- La2PdGa10, (101) thin film, film thickness ~13 Å, plane indexed on the ordered lattice, Ge replacing the outermost Ga atoms: GGA-PBEsol computed band gap 0.00 eV
- IrPdGe(100) (P4/nmm, no. 129), 5.8 Å thick film: WC computed band gap 0.00 eV
- Mg3YZn3(0001) (P63/m, no. 176), 4.5 Å thick film: r²SCAN+D3(BJ)-ATM computed band gap 0.00 eV
- Sc2GeTe (P63/mmc, no. 194): r²SCAN+rVV10 computed band gap 0.00 eV
- Ti4N3 (R-3m): HSE computed band gap 0.00 eV
- PtPd5 (C2/m, no. 12): HSE computed band gap 0.00 eV
- Ba3In2Bi4, (010) thin film, film thickness ~7 Å, plane indexed on the ordered lattice, Al replacing the outermost In atoms: HSE12s computed band gap 0.35 eV
- Nb2Sn3S7Se3 (Cm, no. 8), free-standing 2D crystal, thickness of 2 layers: HISS computed band gap 0.44 eV